DFT results

RPBE predicts that a (001)-oriented surface of Pd$_{5}$Cd (C2/m, monoclinic) (slab: large) (remark: relaxed again to a volume 12% larger than its try's) has an adsorption energy of H by RPBE of -0.23 eV, an adsorption energy of S by RPBE of -0.60 eV and an adsorption energy of H less that of S by RPBE of 0.37 eV. RPBE predicts that the (0001) surface of kagome FeSn (P6/mmm) has an adsorption energy of H by RPBE of -0.66 eV, an adsorption energy of Cl by RPBE of -1.17 eV and an adsorption energy of H less that of Cl by RPBE of 0.50 eV.